Calculated properties

clean (110)-oriented RuAl surface, surface Ru atom (bonded to 6 Al and 4 Ru, and to Al of the adsorbate; level with the adsorbate-free surface's top heavy atom) beside reacted AlMe2(OiPr) (split into C4H10AlO (on Al and Ru) and CH3 (on Ru)), areal coverage of 1.00 per square nanometer
functional: r2SCAN ΔSCF on r2SCAN+rVV10 geometries
remark: its lab check passed, but had no case like this; other products may be lower
Ru 3d5/2 chemical shift referenced to the substrate's own Ru 3d5/2 line: -0.12 eV
initial-state contribution to the Ru 3d5/2 core-level shift relative to the substrate peak: -0.07 eV
ΔBE_final(Ru 3d5/2) vs. substrate peak: -0.05 eV